Simulation summary

Calculations on ScTi2N2 (R-3m) (spin-orbit: if heavy) with r²SCAN with the coupling to phonons yield a r2SCAN electronic specific heat coefficient γ, including any spin-orbit correction of 8.35 mJ/(mol K²). With Eliashberg theory (on r²SCAN's linear response, with PBEsol's spin-orbit correction), we obtain for Ta3C (tantalum carbide) (R-3m) a r2SCAN electronic specific heat coefficient γ, including any spin-orbit correction of 5.80 mJ/(mol K²), an anisotropic Eliashberg T_c (r2SCAN, with any spin-orbit correction) of 0.9 K, an electron-phonon mass enhancement parameter λ of 0.51, a superconducting T_c within the isotropic approximation to Eliashberg theory of 0.7 K, a defect-free London length λ_L calculated with r2SCAN, including the spin-orbit correction if any of 62 nm and a ξ_clean of 595 nm. With Eliashberg theory (on r²SCAN's linear response, with PBEsol's spin-orbit correction), we obtain for Sc4HfN4 (scandium hafnium nitride) (I4/m) a r2SCAN electronic specific heat coefficient γ, including any spin-orbit correction of 6.41 mJ/(mol K²), an anisotropic Eliashberg T_c (r2SCAN, with any spin-orbit correction) of 0.0 K, an electron-phonon mass enhancement parameter λ of 0.27, a superconducting critical temperature T_c (isotropic Migdal–Eliashberg, r2SCAN, with any spin–orbit coupling correction) of 0.0 K, a r2SCAN λ⟨ω²⟩ with spin-orbit correction where applied of 590 meV² and an ω_ln of 38.6 meV. With Eliashberg theory (on r²SCAN's linear response, with PBEsol's spin-orbit correction), we obtain for the Pd-Au-Pb compound PdAu2Pb2 (C2/c) a r2SCAN electronic specific heat coefficient γ, including any spin-orbit correction of 8.23 mJ/(mol K²), an anisotropic Eliashberg T_c (r2SCAN, with any spin-orbit correction) of 2.2 K, an electron-phonon mass enhancement parameter λ of 0.83, a superconducting T_c within the isotropic approximation to Eliashberg theory of 2.2 K, a defect-free London length λ_L calculated with r2SCAN, including the spin-orbit correction if any of 63 nm and a clean-limit coherence length (r2SCAN, with any SOC correction) of 201 nm. With r²SCAN with the coupling to phonons, we obtain for Co3NiSi8 (cobalt nickel silicide) (Pm-3m) a r2SCAN electronic specific heat coefficient γ, including any spin-orbit correction of 8.70 mJ/(mol K²). Calculations on TiGeSi (Cmcm) (spin-orbit: if heavy) with r²SCAN with the coupling to phonons yield a r2SCAN electronic specific heat coefficient γ, including any spin-orbit correction of 2.38 mJ/(mol K²). With Eliashberg theory (on r²SCAN's linear response, with PBEsol's spin-orbit correction), we obtain for HfTaSe (hafnium tantalum selenide) (P4/nmm) a r2SCAN electronic specific heat coefficient γ, including any spin-orbit correction of 9.85 mJ/(mol K²), an anisotropic Eliashberg T_c (r2SCAN, with any spin-orbit correction) of 5.7 K, an electron-phonon mass enhancement parameter λ of 0.76, a superconducting T_c within the isotropic approximation to Eliashberg theory of 5.0 K, a defect-free London length λ_L calculated with r2SCAN, including the spin-orbit correction if any of 80 nm and a clean-limit coherence length (r2SCAN, with any SOC correction) of 49 nm. With r²SCAN with the coupling to phonons, we obtain for YCuSi2 (yttrium copper silicide) (C2/m) (spin-orbit: if heavy) a r2SCAN electronic specific heat coefficient γ, including any spin-orbit correction of 1.54 mJ/(mol K²). Calculations on the Li-Mg-Hg compound Li4MgHg3 (Immm) with Eliashberg theory (on r²SCAN's linear response, with PBEsol's spin-orbit correction) yield a r2SCAN electronic specific heat coefficient γ, including any spin-orbit correction of 7.74 mJ/(mol K²), an anisotropic Eliashberg T_c (r2SCAN, with any spin-orbit correction) of 0.7 K, an electron-phonon mass enhancement parameter λ of 0.53, a superconducting T_c within the isotropic approximation to Eliashberg theory of 0.7 K, a defect-free London length λ_L calculated with r2SCAN, including the spin-orbit correction if any of 43 nm and a clean-limit coherence length (r2SCAN, with any SOC correction) of 1193 nm. Calculations on PtTe2 (platinum telluride) (P-3m1) with Eliashberg theory (on r²SCAN's linear response, with PBEsol's spin-orbit correction) yield a r2SCAN electronic specific heat coefficient γ, including any spin-orbit correction of 3.67 mJ/(mol K²), an anisotropic Eliashberg T_c (r2SCAN, with any spin-orbit correction) of 0.0 K, an electron-phonon mass enhancement parameter λ of 0.35, a superconducting critical temperature T_c (isotropic Migdal–Eliashberg, r2SCAN, with any spin–orbit coupling correction) of 0.0 K, a r2SCAN λ⟨ω²⟩ with spin-orbit correction where applied of 65 meV² and a logarithmic average phonon frequency ω_log in r2SCAN, including any spin-orbit correction of 11.0 meV. Calculations on the Zr-Pd-Cu compound ZrPd2Cu (I4/mmm) with r²SCAN with the coupling to phonons yield a r2SCAN electronic specific heat coefficient γ, including any spin-orbit correction of 4.38 mJ/(mol K²). With r²SCAN with the coupling to phonons, we obtain for BaNi8P4 (barium nickel phosphide) (I4/m) a r2SCAN electronic specific heat coefficient γ, including any spin-orbit correction of 26.43 mJ/(mol K²). Experiment gives TaN (P-62m) a superconducting temperature of 1.8 K (ε, hexagonal). With Eliashberg theory (on r²SCAN's linear response, with PBEsol's spin-orbit correction), we obtain for epsilon-TaN (P-62m) a r2SCAN electronic specific heat coefficient γ, including any spin-orbit correction of 0.44 mJ/(mol K²), an anisotropic Eliashberg T_c (r2SCAN, with any spin-orbit correction) of 0.0 K, an electron-phonon mass enhancement parameter λ of 0.12, a superconducting T_c within the isotropic approximation to Eliashberg theory of 0.0 K, a r2SCAN λ⟨ω²⟩ with spin-orbit correction where applied of 231 meV² and a logarithmic average phonon frequency ω_log in r2SCAN, including any spin-orbit correction of 29.6 meV. Calculations on the Sr-Mg-Zn compound SrMg2Zn3 (P6/mmm) (spin-orbit: if heavy) with r²SCAN with the coupling to phonons yield a r2SCAN electronic specific heat coefficient γ, including any spin-orbit correction of 9.70 mJ/(mol K²). Calculations on LaRu2Al2B (lanthanum ruthenium aluminum boride) (P4/mmm) with r²SCAN with the coupling to phonons yield a r2SCAN electronic specific heat coefficient γ, including any spin-orbit correction of 5.61 mJ/(mol K²). Calculations on Nd5AsSe4 (Immm) (spin-orbit: if heavy) with r²SCAN with the coupling to phonons yield a r2SCAN electronic specific heat coefficient γ, including any spin-orbit correction of 16.98 mJ/(mol K²). Calculations on SrTaN2 (strontium tantalum nitride) (R-3m) with Eliashberg theory (on r²SCAN's linear response, with PBEsol's spin-orbit correction) yield a r2SCAN electronic specific heat coefficient γ, including any spin-orbit correction of 6.60 mJ/(mol K²), an anisotropic Eliashberg T_c (r2SCAN, with any spin-orbit correction) of 13.7 K, an electron-phonon mass enhancement parameter λ of 1.08, a superconducting critical temperature T_c (isotropic Migdal–Eliashberg, r2SCAN, with any spin–orbit coupling correction) of 13.3 K, a relative spread of the superconducting gap over the Fermi surface (r2SCAN, with any SOC correction) of 19 % and a defect-free London length λ_L calculated with r2SCAN, including the spin-orbit correction if any of 56 nm. Calculations on NbSb (niobium antimonide) (Cmcm) with Eliashberg theory (on r²SCAN's linear response, with PBEsol's spin-orbit correction) yield a r2SCAN electronic specific heat coefficient γ, including any spin-orbit correction of 3.02 mJ/(mol K²), an anisotropic Eliashberg T_c (r2SCAN, with any spin-orbit correction) of 0.6 K, an electron-phonon mass enhancement parameter λ of 0.44, a superconducting T_c within the isotropic approximation to Eliashberg theory of 0.5 K, a defect-free London length λ_L calculated with r2SCAN, including the spin-orbit correction if any of 95 nm and a clean-limit coherence length (r2SCAN, with any SOC correction) of 606 nm. Calculations on the Sc-Pd-In compound ScPdIn (P-62m) with r²SCAN with the coupling to phonons yield a r2SCAN electronic specific heat coefficient γ, including any spin-orbit correction of 6.26 mJ/(mol K²). With r²SCAN with the coupling to phonons, we obtain for ScZrN2 (scandium zirconium nitride) (P4/mmm) a r2SCAN electronic specific heat coefficient γ, including any spin-orbit correction of 2.85 mJ/(mol K²). Calculations on the Ta-W compound Ta5W4 (I4/mmm) with Eliashberg theory (on r²SCAN's linear response, with PBEsol's spin-orbit correction) yield a r2SCAN electronic specific heat coefficient γ, including any spin-orbit correction of 22.28 mJ/(mol K²), an anisotropic Eliashberg T_c (r2SCAN, with any spin-orbit correction) of 0.4 K, an electron-phonon mass enhancement parameter λ of 0.412, a superconducting critical temperature T_c (isotropic Migdal–Eliashberg, r2SCAN, with any spin–orbit coupling correction) of 0.3 K, a defect-free London length λ_L calculated with r2SCAN, including the spin-orbit correction if any of 41 nm and a clean-limit coherence length (r2SCAN, with any SOC correction) of 1643 nm. With r²SCAN with the coupling to phonons, we obtain for Ti2Si (titanium silicide) (I4/mcm) a r2SCAN electronic specific heat coefficient γ, including any spin-orbit correction of 3.66 mJ/(mol K²). With Eliashberg theory (on r²SCAN's linear response, with PBEsol's spin-orbit correction), we obtain for the W-Al compound W5Al (Cmmm) a r2SCAN electronic specific heat coefficient γ, including any spin-orbit correction of 7.69 mJ/(mol K²), an anisotropic Eliashberg T_c (r2SCAN, with any spin-orbit correction) of 0.0 K, a r2SCAN e-ph coupling parameter λ (incl. SOC correction, if any) of 0.29, a superconducting critical temperature T_c (isotropic Migdal–Eliashberg, r2SCAN, with any spin–orbit coupling correction) of 0.0 K, a λ × mean-squared phonon energy of 126 meV² and a logarithmic average phonon frequency ω_log in r2SCAN, including any spin-orbit correction of 18.9 meV. Calculations on La3As2Se (Immm) with r²SCAN with the coupling to phonons yield a r2SCAN electronic specific heat coefficient γ, including any spin-orbit correction of 5.34 mJ/(mol K²). Calculations on the Ta-W compound TaW3 (Immm) with Eliashberg theory (on r²SCAN's linear response, with PBEsol's spin-orbit correction) yield a r2SCAN electronic specific heat coefficient γ, including any spin-orbit correction of 4.01 mJ/(mol K²), an anisotropic Eliashberg T_c (r2SCAN, with any spin-orbit correction) of 0.0 K, a r2SCAN e-ph coupling parameter λ (incl. SOC correction, if any) of 0.18, a superconducting critical temperature T_c (isotropic Migdal–Eliashberg, r2SCAN, with any spin–orbit coupling correction) of 0.0 K, a λ × mean-squared phonon energy of 71 meV² and a logarithmic average phonon frequency ω_log in r2SCAN, including any spin-orbit correction of 18.2 meV. Calculations on Ac4N3 (actinium nitride) (R-3m) with Eliashberg theory (on r²SCAN's linear response, with PBEsol's spin-orbit correction) yield a r2SCAN electronic specific heat coefficient γ, including any spin-orbit correction of 9.15 mJ/(mol K²), an anisotropic Eliashberg T_c (r2SCAN, with any spin-orbit correction) of 0.4 K, an electron-phonon mass enhancement parameter λ of 0.40, a superconducting T_c within the isotropic approximation to Eliashberg theory of 0.3 K, a defect-free London length λ_L calculated with r2SCAN, including the spin-orbit correction if any of 83 nm and a clean-limit coherence length (r2SCAN, with any SOC correction) of 1699 nm. Calculations on the Sr-Pd-In compound SrPdIn (Pnma) with r²SCAN with the coupling to phonons yield a r2SCAN electronic specific heat coefficient γ, including any spin-orbit correction of 4.27 mJ/(mol K²). Calculations on Y5ZnS4 (yttrium zinc sulfide) (I4/m) with r²SCAN with the coupling to phonons yield a r2SCAN electronic specific heat coefficient γ, including any spin-orbit correction of 8.94 mJ/(mol K²). With Eliashberg theory (on r²SCAN's linear response, with PBEsol's spin-orbit correction), we obtain for Ta4N5 (tantalum nitride) (I4/m) a r2SCAN electronic specific heat coefficient γ, including any spin-orbit correction of 8.57 mJ/(mol K²), an anisotropic Eliashberg T_c (r2SCAN, with any spin-orbit correction) of 12.4 K, an electron-phonon mass enhancement parameter λ of 1.489, a superconducting critical temperature T_c (isotropic Migdal–Eliashberg, r2SCAN, with any spin–orbit coupling correction) of 11.6 K, a relative spread of the superconducting gap over the Fermi surface (r2SCAN, with any SOC correction) of 77 % and a defect-free London length λ_L calculated with r2SCAN, including the spin-orbit correction if any of 59 nm. Calculations on Ta2BS (P6_3/mmc) with Eliashberg theory (on r²SCAN's linear response, with PBEsol's spin-orbit correction) yield a r2SCAN electronic specific heat coefficient γ, including any spin-orbit correction of 3.72 mJ/(mol K²), an anisotropic Eliashberg T_c (r2SCAN, with any spin-orbit correction) of 0.6 K, an electron-phonon mass enhancement parameter λ of 0.42, a superconducting T_c within the isotropic approximation to Eliashberg theory of 0.6 K, a defect-free London length λ_L calculated with r2SCAN, including the spin-orbit correction if any of 46 nm and a clean-limit coherence length (r2SCAN, with any SOC correction) of 1167 nm. With r²SCAN with the coupling to phonons, we obtain for Zr5Si3N (P6_3/mcm) a r2SCAN electronic specific heat coefficient γ, including any spin-orbit correction of 9.92 mJ/(mol K²). With Eliashberg theory (on r²SCAN's linear response, with PBEsol's spin-orbit correction), we obtain for the La-Ir-Al compound LaIr2Al2 (P4/nmm) a r2SCAN electronic specific heat coefficient γ, including any spin-orbit correction of 8.27 mJ/(mol K²), an anisotropic Eliashberg T_c (r2SCAN, with any spin-orbit correction) of 1.4 K, an electron-phonon mass enhancement parameter λ of 0.56, a superconducting T_c within the isotropic approximation to Eliashberg theory of 1.2 K, a defect-free London length λ_L calculated with r2SCAN, including the spin-orbit correction if any of 73 nm and a clean-limit coherence length (r2SCAN, with any SOC correction) of 304 nm.